Computed values

crystal; case; theory; remark; binding energy (positive if bound) relative to a free H atom and a free F atom (charge 0 before and after) [eV]; binding energy (positive if bound) relative to a free H atom and a free F atom (Fermi level at the CBM of amorphous InGaZnO4) [eV]
near-interfacial O vacancy with incorporated hydrogen and fluorine in the all-amorphous SiO2/InGaZnO4 heterostructure (model no. 2); within non-crystalline SiO2, 1.7 Å from interface no. 1; HISS; "one site in one model; not checked against measurements"; 9.39; 9.39